Computed values

ωB97M-V//ωB97X-D3(BJ) run on gas-phase dissociation CuCl(thf)⁻ (in loosely held pieces) → CuCl⁻ + THF, thf: tetrahydrofuran (remark: not checked against measurements) finished: dissociation energy at 0 K = 0.33 eV
ωB97M-V//ωB97X-D3(BJ) run on the gas-phase dissociation POI⁺ → PO⁺ + I (remark: not checked against measurements) finished: dissociation energy at 0 K = 1.00 eV
ωB97M-V//ωB97X-D3(BJ) run on the gas-phase dissociation SiPh(OMe)2⁻ → SiPh(OMe)⁻ + OCH3 (remark: not checked against measurements) finished: dissociation energy at 0 K = 4.17 eV
ωB97M-V//ωB97X-D3(BJ) run on gas-phase dissociation MoCl5(NHMe2)⁺ → MoCl5 + HNMe2⁺ (remark: not checked against measurements; far from the other functionals; a ground state's spin is unsure) finished: dissociation energy at 0 K = 0.49 eV
ωB97M-V//ωB97X-D3(BJ) run on the gas-phase dissociation Ni(O2CH)2⁺ → Ni(O2CH)⁺ + O2CH (remark: not checked against measurements) finished: dissociation energy at 0 K = 2.62 eV
ωB97M-V//ωB97X-D3(BJ) run on gas-phase dissociation Mo(PhEt)⁺ → Mo + PhEt⁺, PhEt: ethylbenzene (remark: not checked against measurements) finished: dissociation energy at 0 K = 4.04 eV
ωB97M-V//ωB97X-D3(BJ) run on gas-phase dissociation SiEt(NMe2)3⁺ → Si(NMe2)3 + C2H5⁺ (remark: not checked against measurements) finished: dissociation energy at 0 K = 4.59 eV
ωB97M-V//ωB97X-D3(BJ) run on gas-phase dissociation GeCl3(OPh)⁺ → GeCl3 + OPh⁺ (remark: not checked against measurements) finished: dissociation energy at 0 K = 3.06 eV
ωB97M-V//ωB97X-D3(BJ) run on gas-phase dissociation SiH3(SMe)⁺ → SiH2(SMe)⁺ + H (remark: not checked against measurements) finished: dissociation energy at 0 K = 1.76 eV
ωB97M-V//ωB97X-D3(BJ) run on gas-phase dissociation MoMe6⁻ → MoMe5 + CH3⁻ (remark: not checked against measurements) finished: dissociation energy at 0 K = 2.86 eV
ωB97M-V//ωB97X-D3(BJ) run on formation of SiH2I⁺ by gas-phase elimination of atomic I from the rearranged molecular ion SiH2I2⁺ (remark: not checked against measurements) finished: dissociation energy at 0 K = 1.30 eV
ωB97M-V//ωB97X-D3(BJ) run on the gas-phase dissociation SiMeEt⁻ → SiEt + CH3⁻ (remark: not checked against measurements) finished: dissociation energy at 0 K = 3.56 eV
ωB97M-V//ωB97X-D3(BJ) run on formation of the Br⁺ fragment ion from gaseous GaHBr⁺ by neutral loss of GaH (remark: not checked against measurements) finished: dissociation energy at 0 K = 6.57 eV
ωB97M-V//ωB97X-D3(BJ) run on gas-phase SiH3O elimination from AlCl(OSiH3)⁻ yielding AlCl⁻ (remark: not checked against measurements) finished: dissociation energy at 0 K = 5.71 eV
ωB97M-V//ωB97X-D3(BJ) run on gas-phase dissociation TaCl4(NMe2)⁻ → TaCl4⁻ + NMe2 (remark: not checked against measurements; a ground state's spin is unsure) finished: dissociation energy at 0 K = 3.35 eV
ωB97M-V//ωB97X-D3(BJ) run on formation of the F⁺ fragment ion from gaseous CF3COF⁺ by neutral loss of CF2CFO, parent molecule: trifluoroacetyl fluoride (remark: not checked against measurements) finished: dissociation energy at 0 K = 10.16 eV